uncovered GaN(10-10), band of the Ga-Cl stretch of Cl bonded to Ga (one mode per cell) at the reacting site after the step HfCl4 → HfCl3* + Cl*, cell area 1.0 nm²
functional: GGA-PBEsol
remark: not checked against measurements; the product may have lower forms; less sure, as it couples to atoms that were held
infrared intensity (per cell, field normal to the surface): 1.8 km/mol

hydroxylated α-Al2O3(0001), with 15.3 bridging OH per nm², band of the bend of OH bonded to two Al and Hf (the lower in wavenumber of 2 such; one mode per cell) at the reacting site after the step O-H* + O-Hf(OH)3* → (O)2Hf(OH)2* + H2O (earlier: HfCl4 binds at O-H and loses Cl as HCl, then H2O replaces the grafted group's Cl with OH, releasing HCl (three times)), 1.4 nm² cell
functional: GGA-PBEsol
remark: not checked against measurements; the product may have lower forms; rough, from few k-points
infrared intensity (per cell, summed over both in-plane directions): 460 km/mol

Si(110) covered with hydrogen except at the reacting site, band of the Si-H stretch of SiH bonded to three Si (the lower in wavenumber of 2 such; one mode per cell) at the reacting site after the step SiH3CH3(g) → SiH3* + CH3* (at two bonded surface atoms (bare Si and bare Si)), cell area 1.3 nm²
functional: rev-vdW-DF2
remark: not checked against measurements; the product may have lower forms
infrared intensity (per cell, field normal to the surface): 6.3 km/mol

α-cristobalite SiO2(101) slab bearing 4.9 single silanols (≡Si-OH) per square nanometer of surface, band of the O-H stretch of hydrogen-bonded OH bonded to Si (the lower in wavenumber of 2 such; one mode per cell) at the reacting site after the step O-H* + SiMe3(NC4H8) → O-SiMe2(NC4H8)* + CH4, cell area 1.6 nm²
functional: GGA-PBEsol
remark: not checked against measurements; the product may have lower forms
infrared intensity (per cell, field normal to the surface): 1400 km/mol

Ge(100)-(2×1), with one H on each dimer atom, band of the antisymmetric C-H stretch of CH3 bonded to N (the lower in wavenumber of 2 such; 9 modes per cell) at the reacting site after the step Ge-H* + Hf(NMe2)4 → Ge-Hf(NMe2)3* + HNMe2, 1.3 nm² cell
functional: rev-vdW-DF2
remark: not checked against measurements; the product may have lower forms
infrared intensity (per cell, field normal to the surface): 100 km/mol

amorphous InGaZnO4 with 6.9 OH/nm², band of the antisymmetric C-H stretch of CH3 bonded to Si (4 modes per cell) at the reacting site before the step O-H* + O-SiMe2(NMe2)* → (O)2SiMe2* + HNMe2 (earlier: SiMe2(NMe2)2 binds at O-H and loses NMe2 as HNMe2), cell area 1.2 nm²
functional: GGA-PBEsol
remark: not checked against measurements; one small patch, and a learned potential made the glass; rough, from few k-points
infrared intensity (per cell, summed over both in-plane directions): 42 km/mol

(0001) surface of β-Si3N4 bearing 6.0 NH2 and 6.0 NH per square nanometer, band of the bend of NH bonded to two Si (the lower in wavenumber of 2 such; one mode per cell) at the reacting site before the step N-H* + SiMe3Cl → N-SiMe2Cl* + CH4, cell area 1.5 nm²
functional: GGA-PBEsol
remark: not checked against measurements; less sure, as it couples to atoms that were held
infrared intensity (per cell, field normal to the surface): 14 km/mol

hydroxylated m-HfO2(-111) with 2.3 terminal and 2.3 bridging OH groups per nm², band of the rock of CH3 bonded to C (mixed with the twist of CH2 bonded to Al and C; the higher in wavenumber of 2 such; one mode per cell) at the reacting site after the step O-H* + AlEt3 → O-AlEt2* + C2H6, cell area 1.3 nm²
functional: r2SCAN+rVV10
remark: not checked against measurements; the product may have lower forms
infrared intensity (per cell, field normal to the surface): 0.7 km/mol